Simulation summary

## Al(110) slab, initially bare, with O surface coverage of 8.9 atoms per square nanometre, simulation cell with a 0.90 nm² cross-section parallel to the surface
r2SCAN+rVV10 results
remark: a rebuilt layer, which a real surface needn't reach; from a provisional projection
mean ICOHP in the starting surface of the aluminum–aluminum back bonds that remain intact, surface Al subsequently bonded to 1 added O: -1.97 eV
mean ICOHP of the intact Al–Al back bonds after modification, for surface Al bonded to 1 added O: -1.95 eV

## wet-etch step in which aqueous HF2⁻ breaks the Ge-Si bond of the SiGe cluster model GeH(OH)2-SiH3, 1 M etchant, +3 explicit H2O, direct reaction, no adduct formed
ωB97M-V/C-PCM//B3LYP-D4 results
remark: this method missed its lab check
G_rel of the reactant complex (RC) at 25 °C, with the infinitely separated reactants set to zero: 17.0 kJ mol⁻¹
Gibbs energy of the first transition state relative to the separated reactants (Ge-F forms, Ge-Si breaks and 2 H transfers, 25 °C): 138.9 kJ/mol
relative free energy of the post-cleavage intermediate carrying a new group on its center (25 °C, sum of isolated reactants set to zero): 131.7 kJ mol⁻¹
free energy at 25 °C of the second activated complex (3 hydrogen transfers) relative to the sum of the individual reactant free energies: 132.4 kJ mol⁻¹
G_rel of the product complex (25 °C, reference: infinitely separated reactants): -34.1 kJ mol⁻¹

## amorphous SiO2 with 4.1 OH per nm², reaction [C4H10O2Si]H* + MoO2Cl2 → [C4H10O2Si]MoO2Cl* + HCl at a full inhibitor layer of butyltrihydroxysilane (bound by Si(nBu)(OH)3 + H* → SiC4H11O2* + H2O; 2.8 per nm²), less one molecule per cell,, 1.45 nm² cell, gas at 10 Pa
transition-state theory on rev-vdW-DF2//r2SCAN+rVV10 results
remark: not checked against measurements; an unconfirmed saddle; one patch of a glass that a learned potential made; the slab has a lower form; with estimated vibrations
log10 of the first-order rate constant for reaction of the adsorbed species, in s⁻¹, at 400 °C: 8.5

## Mo(NH2)(CO)* → Mo(NH)(CO)* + H* on the Mo/N-terminated β-Mo2N(001) surface
harmonic transition-state theory on optB88-vdW//rev-vdW-DF2 results
remark: the same calculation in rev-vdW-DF2 missed its lab check on barriers
200 °C forward rate constant, log10(k/s⁻¹): 0.5
300 °C forward rate constant, log10(k/s⁻¹): 2.7
400 °C forward rate constant, log10(k/s⁻¹): 4.3
log10(k_rev/s⁻¹) at 300 °C, per site at unit coverages: 1.8

## orthorhombic LuNiGe3 (Cmmm), crystal structure from r2SCAN, cell edges c, a, b in order of increasing length
LAK + Boltzmann transport with a constant mean free path results
remark: the same calculation in r2SCAN missed its lab check; a component's sign depends on the scattering that is assumed; so anisotropic that a polycrystal's value can lie far from the mean
low-field Hall coefficient R0 for H ∥ a at T = 295 K: -0.839 ×10⁻¹⁰ m³/C
weak-field ordinary Hall coefficient at 295 K with the magnetic field along the b axis: 4.80 ×10⁻¹⁰ m³/C
295 K low-field ordinary Hall coefficient (B along c, electrons negative, holes positive): -1.42 ×10⁻¹⁰ m³/C
direction-averaged ordinary low-field Hall coefficient RH at 295 K (negative for electrons): 0.848 ×10⁻¹⁰ m³/C

## Sc-substituted polar orthorhombic HfO2 with Sc on 6.25% of cation sites, having compensating vacancies on 1.56% and uncompensated vacancies on 1.56% of its O sites, zero stress, single Hf30Sc2O62 SQS cell, homogeneous polarization switching with polar and spacer layers interchanged
r2SCAN+rVV10 results
remark: not checked against measurements
energy of the switched state relative to the initial state, with the dopant sites unchanged: 10.6 meV per formula unit
switched charge density along c divided by two (Ps): 53.9 μC cm⁻²

## bare tungsten(110), reaction [C5H14NSi]* + Ru(EtCp)2 → EtCp* + [C5H14NSi]Ru(EtCp)* (Ru(EtCp)2 = bis(ethylcyclopentadienyl)ruthenium) at a full inhibitor layer of (dimethylamino)trimethylsilane (bound by SiMe3(NMe2) → SiC5H14N* + ½ H2; 2.0 per nm²), cell footprint 1.48 nm²
r2SCAN+rVV10 results
remark: not checked against measurements; from a constrained structure, not a true saddle
ETS − E(separated reactants): 4.76 eV
ΔE‡ (from the adsorbed state): 5.42 eV

## Mo(PhEt)2 adsorbed on Mo(110) precovered with 4.6 CN per nm², 1.75 nm² cell, PhEt: ethylbenzene
r2SCAN+rVV10//rev-vdW-DF2 results
remark: the same calculation in rev-vdW-DF2 missed its lab check on clean surfaces
Ead (negative = bound): -1.96 eV
weakening of adsorption relative to the clean surface (positive if weaker): 0.55 eV

## SiO2/strained-Si0.5Ge0.5(001) (in-plane lattice constant of Si), Si atom (bonded to 4 O at 1.61 to 1.62 Å; 5.9 Å into the amorphous SiO2 from the interface) in a stack
r2SCAN ΔSCF on HSE06 geometries results
remark: atoms' shifts narrowly missed their lab check; one small model of the interface; the alloy is an ordered stand-in; the frozen core made Si's shifts 12% too large in test molecules; includes this model's interface dipole
Si 2p binding energy shift relative to the average inside the Si0.5Ge0.5 layer: 4.26 eV

## first transition state in the aqueous cleavage of the Si-N bond of Si(NH2)2F-NHSiH3 (a cluster model of silicon nitride) by acid hydrolysis with H3O⁺, 4 further explicit waters, etchant at 1 mol/L, associative path; at this point: Si-O forms
B3LYP-D4/C-PCM results
Si–N distance to the leaving group: 1.693 Å
absolute value of the imaginary frequency: 55 cm⁻¹
Si···O distance for the bond being formed: 2.703 Å
∠(incoming group···central atom–leaving group): 84 degrees

## the reaction cyclo[CH(SiH2)CHCHCHCH]* → (Cp)* + SiH2* on Ni-terminated δ-Ni2Si(100) (axes b < a < c)
optB88-vdW//rev-vdW-DF2 results
remark: the same calculation in rev-vdW-DF2 missed its lab check; no saddle, as the path falls straight to the products
energy of the highest point on the proposed path relative to the adsorbed reactant: 0.59 eV

## two-atom system of uncharged Al and Pb in free space, lowest potential curve found, separated-atom asymptote set to zero
scalar-relativistic Hartree-Fock results
remark: not checked against measurements
E_int at R = 0.25 Å: 10005.8 eV
E_int at R = 0.3 Å: 6436.4 eV
E_int at R = 0.35 Å: 4352.9 eV
E_int at R = 0.4 Å: 3048.1 eV
E_int at R = 0.45 Å: 2180.1 eV
E_int at R = 0.5 Å: 1588.7 eV

## beta-Si3N4, bismuth at the silicon position (Bi_{Si}), most stable geometry for each charge state
HSE06 results
remark: not checked against measurements
transition level ε(−/+) measured from the VBM: 1.98 eV
pressure coefficient of the (+1/-1) transition level relative to the valence band maximum: -8 meV/GPa
pressure coefficient of EC − ε(+1/-1): 22 meV/GPa

## α-SnO, aluminum at an interstitial site (Al_{i})
r2SCAN+rVV10 results
aluminum Bader net charge at a total defect charge of +1: 2.49 e

## bare, unpassivated (100) MgO, Cl atom (bonded to B, and to Mg of the surface; one of 3 alike) of intact adsorbed BCl3, at a coverage of 0.71/nm²
r2SCAN ΔSCF on r2SCAN+rVV10 geometries results
remark: its lab check passed, but had no case like this; a bond of the surface opens
Cl 2p3/2 BE (vs. E_vac of the adsorbate-free surface, one-point calibration to experiment): 203.78 eV

## SOCl2 adsorbed on Si(100)-(2×1), with one H on each dimer atom, coverage 0.85 per nm², intact
rev-vdW-DF2//r2SCAN+rVV10 results
remark: not checked against measurements; at best metastable, as a reacted form is lower in r2SCAN+rVV10
energy of adsorption, negative when adsorption is favorable: -0.32 eV

## regular silicon-silicon bond close to the Si(001)/nitrided SiO2 interface, 1.1 Å into the Si from interface 2, at a site bonded to 1 O + 3 Si
HSE06 results
remark: one site in one model
total spin magnetization in charge state 0: 0.00 μ_B
shortest distance between Si atoms on opposite sides of the vacancy, charge state 0: 2.34 Å

## gaseous BCl(PH3), name: chloro(phosphine)boron
ωB97X-D3(BJ) results
remark: a ground state's spin is unsure; the neutral has a lower form
B–Cl interatomic distance: 1.718 Å
B–P interatomic distance: 2.967 Å
Cl–B–P valence angle: 111 degrees

## AlB2-type YB2 (P6/mmm), r²SCAN geometry
LAK results
a-axis ρ₀λ figure of merit in the constant-mean-free-path approximation: 11.6 ×10⁻¹⁶ Ω m²
ρλ along the c axis at constant λ: 15.5 ×10⁻¹⁶ Ω m²
ρ0λ from the directionally averaged conductivity in the constant-mean-free-path approximation: 12.7 ×10⁻¹⁶ Ω m²

## an isolated pair of neutral Sb and Hg atoms, lowest electronic state found
scalar-relativistic r2SCAN results
HOMO energy at 0.4 Å: -3.94 eV
HOMO energy at 0.45 Å: -2.88 eV
HOMO energy at 0.5 Å: -2.65 eV
HOMO energy at 0.6 Å: -2.85 eV
HOMO energy at 0.7 Å: -2.37 eV
HOMO energy at 0.8 Å: -1.73 eV

## the gas-phase reaction Ga(NMe2)(OiPr)2 → Ga(OiPr)2 + NMe2
PBE0-D3(BJ) results
R(Ga-N_LG) in the reactant, LG = leaving group: 1.799 Å
total Wiberg-Mayer bond order to the leaving ligand: 0.96
inverse compliance constant of the breaking bond: 389 N/m
sum of Bader atomic charges over the leaving ligand in the reactant: -0.51 e
vertical electronic dissociation energy (unrelaxed fragments): 307 kJ mol⁻¹

## free-standing (010) slab of monoclinic (P21/c) ZrO2 with 6 cation layers, each face with 2 O exchanged for NH per 27 Å²
one-shot HSE06 on r2SCAN+rVV10 orbitals and geometries results
remark: this method missed its lab check; sensitive to the arrangement of H; the k-mesh can miss a band edge
IP (bulk VBM, average of both sides): 6.67 eV

## gaseous GaMe3(C2H4), name: (ethylene)trimethylgallium
B2GP-PLYP-D3(BJ)//ωB97X-D3(BJ) results
remark: not checked against measurements
VIE: 9.14 eV
adiabatic ionisation potential (AIP): 8.09 eV
EA_adiab: 0.36 eV
E(neutral) − E(anion) at the anion's equilibrium geometry: 1.75 eV

## Ru(0001) fully covered with fcc-site H, surface Ru atom (bonded to 4 H and 9 Ru; 0.1 Å above the adsorbate-free surface's top heavy atom) beside adsorbed atomic N, at a coverage of 0.99/nm²
PBEsol ΔSCF on r2SCAN+rVV10 geometries results
remark: at best metastable, as a reacted form is lower; a bond of the surface opens
Ru 3d5/2 binding energy (referenced to the Fermi level, calibrated to one measured line): 279.87 eV
Ru 3d5/2 BE shift from the substrate signal: -0.12 eV